First-principles data

When TaSiC2 (P3m1) is calculated with SevenNet-l3i5 (machine-learned potential), the lowest zone-center optical phonon frequency (negative if imaginary) is 33.54 cm-1. We ran MACE-MPA-0 (machine-learned potential) on Ge2S3Se (Imm2) and found that its lowest zone-center optical phonon frequency (negative if imaginary) is 77.14 cm-1. When PbLa2TiO6 (R-3) is calculated with MACE-MPA-0 (machine-learned potential), the lowest zone-center optical phonon frequency (negative if imaginary) is 47.21 cm-1. We ran PBEsol on Sc2InGaO6 (P-3m1) (+2% biaxial strain in the (0001) plane) and found that its lowest zone-center optical phonon frequency (negative if imaginary) is 53.20 cm-1 and its direction-averaged optical dielectric constant is 4.920.